| Compound | Symmetry | System | Functional | Remark | Result |
|---|---|---|---|---|---|
| ZnZrNb2O8 (zinc zirconium niobium oxide) | P2/c | - | r2SCAN | - | mass density 5.61 g/cc; energy relative to the most stable decomposition products 12 meV/atom; cohesion energy 6.45 eV per atom |
| Mo2Te3Se | P-6m2 | neutral Mo vacancy, Mo-rich | r²SCAN+rVV10 | - | defect formation enthalpy ΔH_f 3.9 eV |
| Co10Ge3O16 | R-3m | - | HSE06 | - | calculated band gap 3.3 eV |
| intermetallic TiMn2 | P63/mmc | - | r2SCAN | - | K_0 87 GPa |
| chromium silicon tritelluride | R-3 | scheme: MBD-FI, parts: layers | HSE06+TS (on r²SCAN+rVV10's structures) | - | exfoliation energy from HSE06 with the Tkatchenko–Scheffler correction 20.3 meV Å⁻² |
| TiGeO4(010) surface | Cmmm | against: TiO2 | band alignment in G0W0 (on r²SCAN's bands) | - | G0W0 ionization potential 9.15 eV; G0W0 electron affinity 5.94 eV; G0W0 conduction band offset relative to rutile TiO2 -1.15 eV; one-shot GW hole barrier ΔE_v from TiO2 (rutile) 0.97 eV; G_0W_0 min(CBO, VBO) vs. rutile TiO2 -1.15 eV |
| NiYBC | P4/nmm | - | r2SCAN | - | elongation of the equilibrium crystal shape 1; degree of flatness of the equilibrium particle shape 1.097; mean specific surface energy of the Wulff polyhedron 1.55 J/m^2; 5 nm particle formation energy -0.445 eV per atom; Wulff shape sphericity Ψ 0.88 |
| Ca2BiScO6 | P21/c | interstitial Ag | the study of a defect (r²SCAN, against HSE06's band edges) | - | mid-gap defect formation energy in the most favourable chemical-potential limit 3.41 eV; silver interstitial defect formation energy relative to the pure element, with the Fermi level at midgap 3.41 eV |
| Sr2Zr7O16 (strontium zirconium oxide) | R-3 | (11-23)-oriented surface | r2SCAN | - | surface energy γ 0.9 J/m^2 |
| Zn7CdAg16Si8Se32 | I-4 | - | r²SCANh | - | E_f -0.5 eV per atom |
| Ba3BO3As(10-13) surface | P63/mmc | - | r2SCAN | may be polar | surface energy γ 0.7 J/m^2 |
| Al2Ti5C2N | R-3m | - | r2SCAN | - | V/N 13 Å3/atom |
| intermetallic Fe4Ni5(109) surface | I4/mmm | - | r2SCAN | - | electron work function 4.9 eV |
| MgB2C2 | I4/mcm | - | r2SCAN | - | V/N 9 Å3/atom |
| In2SnO5 | Cmcm | (100) surface | r2SCAN | - | surface energy γ 0.9 J/m^2 |
| CoAu2O5 (cobalt gold oxide) | C2 | - | r2SCAN | - | energy relative to the most stable decomposition products 199 meV/atom |
| Tl5BiTe4 (thallium bismuth telluride) | C2/m | - | r2SCAN | - | V/N 37 Å3/atom |
| Sr3Al2O6 | R-3 | - | r²SCAN+rVV10 | - | magnetic moment per atom 0.0 Bohr magnetons per atom |
| Ni4Au2Si7 (nickel gold silicide) | C2/m | - | r²SCAN+rVV10 | - | elongation of the equilibrium crystal shape 1.06; degree of flatness of the equilibrium particle shape 1.021; dominant facet family's share of the equilibrium crystal shape (ECS) area 11 %; mean specific surface energy of the Wulff polyhedron 1.75 J/m^2; 5 nm particle formation energy -0.153 eV per atom; Wulff shape sphericity Ψ 0.95 |
| AgHg8Cd23Te32 (silver mercury cadmium telluride) | P-42m | - | r²SCAN+rVV10 | - | magnetic moment per atom 0.0 Bohr magnetons per atom |
| SnSi2O6 | C2/c | - | r2SCAN | - | K_0 109 GPa |
| Bi3Nb12VO36 (bismuth niobium vanadium oxide) | P1 | (001)-oriented surface | r2SCAN | - | surface energy γ 0.8 J/m^2 |
| RbLaW2O8 | C2/m | - | r²SCAN+rVV10 | - | magnetic moment per atom 0.0 Bohr magnetons per atom |
| intermetallic Ca2Pd3Cu(21-31) surface | R-3m | - | r2SCAN | - | surface energy γ 1.2 J/m^2 |
| BaLu2O4 (barium lutetium oxide) | Pnma | - | HSE06 | - | calculated direct band gap 4.70 eV; calculated SOC-corrected band gap 4.68 eV |
| Ti3C2N | Immm | - | r2SCAN | - | mass density 5.08 g/cc; energy relative to the most stable decomposition products -5 meV/atom; cohesion energy 7.02 eV per atom; density of states at the Fermi level 0.25 per eV per atom |
| Zr2BTe | P63/mmc | - | r2SCAN | - | E_f -0.9 eV per atom |
| Pr2N | R-3m | - | r2SCAN | - | shear elastic modulus 19 GPa; Young's modulus 50 GPa |
| intermetallic Mg5Ag3(111) surface | I4/mcm | - | r2SCAN | - | surface energy γ 0.9 J/m^2 |
| Tl2CdSnTe4 (thallium cadmium tin telluride) | I-42m | (110)-oriented surface | the study of adsorption in HSE06 (starting from r²SCAN+rVV10's structures) | - | HSE06 adsorption energy of CO -0.02 eV |
| zirconium trisulphide(101) surface | P21/m | - | r²SCAN+D4 | - | E_vac − E_VBM 6.0 eV |
| Sn8NiZn7Cu16Se24S8 | P1 | - | r2SCAN | - | shear elastic modulus 27 GPa; Young's modulus 71 GPa |